With PBE+D3(BJ), we obtain for InSbSTe2 in #160 (remark: doubtful: the cell is unstable against strain in DFT) a c11 of 67.74 GPa, a c12 of 44.13 GPa, a c13 of 26.55 GPa, a c33 of 38.02 GPa and a c44 of -1.08 GPa. Calculations on Au5W3 in #229 with PET-OMat-S (machine-learned potential) (remark: doubtful: the cell is unstable against strain in DFT) yield a c11 of 173.1 GPa, a c12 of 222.4 GPa and a c44 of 97.50 GPa. With PET-OMat-S+D3(BJ) (machine-learned potential), we obtain for PbSiAs2 in #160 a c11 of 63.30 GPa, a c12 of 15.33 GPa, a c13 of 4.45 GPa, a c33 of 41.56 GPa and a c44 of -6.78 GPa. Calculations on InCu3O2 in R-3m with MACE-MPA-0 (machine-learned potential) yield a c11 of 59.46 GPa, a c12 of 50.16 GPa, a c13 of 29.75 GPa, a c33 of 43.29 GPa and a c44 of -4.95 GPa. With SevenNet-0 (machine-learned potential), we obtain for Ge5SSe2Te2 in R3m a c11 of 67.99 GPa, a c12 of 25.86 GPa, a c13 of 19.01 GPa, a c33 of 28.83 GPa and a c44 of 1.81 GPa. With PET-OMAD-S (machine-learned potential), we obtain for Ag in #229 a c11 of 107.6 GPa, a c12 of 116.0 GPa, a c44 of 67.19 GPa and a highest phonon frequency at q = 0 for the cell used in the calculation of 167.0 cm⁻¹. Calculations on In3Ta5 in #229 with PET-OMAD-S (machine-learned potential) yield a c11 of 116.3 GPa, a c12 of 184.8 GPa, a c44 of 100.7 GPa and a highest phonon frequency at q = 0 for the cell used in the calculation of 209.7 cm⁻¹. Calculations on LiO4I in I41/a with PBE+D3(BJ) (remark: doubtful: the cell is unstable against strain in DFT) yield a c11 of 66.40 GPa, a c12 of 48.29 GPa, a c13 of 27.32 GPa, a c33 of 29.03 GPa and a c44 of 15.39 GPa. With SevenNet-l3i5 (machine-learned potential), we obtain for InAgSTe in #160 a c11 of 71.70 GPa, a c12 of 46.80 GPa, a c13 of 39.66 GPa, a c33 of 70.09 GPa and a c44 of -2.96 GPa. With MACE-MPA-0 (machine-learned potential), we obtain for Bi2Fe2Rb in #139 a c11 of 39.65 GPa, a c12 of 42.01 GPa, a c13 of 28.72 GPa, a c33 of 62.93 GPa and a c44 of 15.61 GPa. Calculations on Ga4P2AsSb in R3m with DFT (PBEsol) yield a c11 of 91.67 GPa, a c12 of 80.30 GPa, a c13 of 33.34 GPa, a c33 of 143.3 GPa and a c44 of 36.99 GPa. Calculations on GaInSeTe in #160 with PET-OMAD-S+D3(BJ) (machine-learned potential) yield a c11 of 63.51 GPa, a c12 of 23.12 GPa, a c13 of 17.66 GPa, a c33 of 49.97 GPa and a c44 of -26.18 GPa. Calculations on NbTaLiKO6 in #146 with SevenNet-0 (machine-learned potential) yield a c11 of 111.2 GPa, a c12 of 63.99 GPa, a c13 of 40.00 GPa, a c33 of 189.0 GPa, a c44 of -143.6 GPa and a highest phonon frequency at q = 0 for the cell used in the calculation of 897.5 cm⁻¹. Calculations on MoIn7 in #229 with PET-OMat-S (machine-learned potential) (remark: not the ground state) yield a c11 of 43.22 GPa, a c12 of 46.98 GPa, a c44 of 14.85 GPa and a highest phonon frequency at q = 0 for the cell used in the calculation of 142.2 cm⁻¹. Calculations on RuCuAl4 in I422 with DFT (PBE) (remark: doubtful: the cell is unstable against strain in DFT) yield a c11 of 125.7 GPa, a c12 of 144.0 GPa, a c13 of 56.87 GPa, a c33 of 157.8 GPa and a c44 of 37.88 GPa. With DFT (PBEsol), we obtain for ZnGeHfSnO6 in #146 (remark: doubtful: the cell is unstable against strain in DFT) a c11 of 200.0 GPa, a c12 of 229.3 GPa, a c13 of 125.5 GPa, a c33 of 218.0 GPa and a c44 of 59.79 GPa. Calculations on KAuCl4 in I4/mcm with PET-OMAD-S+D3(BJ) (machine-learned potential) yield a c11 of 23.27 GPa, a c12 of 14.11 GPa, a c13 of 14.84 GPa, a c33 of 26.43 GPa and a c44 of -0.04 GPa. With DFT (PBE), we obtain for YScLaSbO6 in #146 (remark: doubtful: the cell is unstable against strain in DFT) a c11 of 120.0 GPa, a c12 of 124.2 GPa, a c13 of 62.71 GPa, a c33 of 130.4 GPa and a c44 of 43.95 GPa. With MACE-MPA-0 (machine-learned potential), we obtain for VTiO4 in #119 (remark: doubtful: the cell is unstable against strain in DFT) a c11 of 193.2 GPa, a c12 of 223.6 GPa, a c13 of 133.6 GPa, a c33 of 183.8 GPa and a c44 of 9.70 GPa. With MACE-MPA-0 (machine-learned potential), we obtain for InAg3O2 in R-3m a c11 of 30.43 GPa, a c12 of 27.24 GPa, a c13 of 36.11 GPa, a c33 of 65.25 GPa and a c44 of -0.68 GPa. Calculations on NiFe5 in #166 with MACE-MPA-0 (machine-learned potential) yield a c11 of 71.03 GPa, a c12 of 71.34 GPa, a c13 of 73.56 GPa, a c33 of 93.28 GPa and a c44 of 24.08 GPa. With EAM (force field), we obtain for Ni2Fe3 in #166 a c11 of 446.1 GPa, a c12 of 186.2 GPa, a c13 of 129.9 GPa, a c33 of 489.9 GPa and a c44 of 103.8 GPa. With DFT (PBEsol), we obtain for K3NaTe2O8 in P-3m1 a c11 of 45.31 GPa, a c12 of 21.10 GPa, a c13 of 11.24 GPa, a c33 of 77.65 GPa, a c44 of -0.97 GPa and a highest phonon frequency at q = 0 for the cell used in the calculation of 822.1 cm⁻¹. Calculations on Ag2AlF5 in P4/mmm with PET-MAD-S 1.6 (machine-learned potential) (remark: doubtful: the cell is unstable against strain in DFT) yield a c11 of 81.76 GPa, a c12 of 4.84 GPa, a c13 of 35.86 GPa, a c33 of 167.3 GPa and a c44 of -3.10 GPa. With SevenNet-l3i5 (machine-learned potential), we obtain for ZnRu2Ge in #123 a c11 of 227.8 GPa, a c12 of 141.0 GPa, a c13 of 154.1 GPa, a c33 of 274.8 GPa and a c44 of -0.34 GPa. With DFT (PBEsol), we obtain for IrRuSi2 in #123 (remark: doubtful: the cell is unstable against strain in DFT) a c11 of 261.1 GPa, a c12 of 360.3 GPa, a c13 of 194.3 GPa, a c33 of 435.3 GPa and a c44 of 102.3 GPa. Calculations on Pt2NiCuAl5 in P3m1 with MACE-MPA-0 (machine-learned potential) yield a c11 of 141.6 GPa, a c12 of 96.98 GPa, a c13 of 92.42 GPa, a c33 of 148.8 GPa and a c44 of -14.78 GPa. With SevenNet-l3i5 (machine-learned potential), we obtain for AgKBr2 in #164 a c11 of 30.19 GPa, a c12 of 20.19 GPa, a c13 of 17.14 GPa, a c33 of 39.46 GPa and a c44 of -1.76 GPa. Calculations on TaLuO4 in #141 with MACE-MPA-0 (machine-learned potential) yield a c11 of 237.6 GPa, a c12 of 101.2 GPa, a c13 of 88.59 GPa, a c33 of 249.7 GPa, a c44 of -83.21 GPa and a highest phonon frequency at q = 0 for the cell used in the calculation of 900.8 cm⁻¹.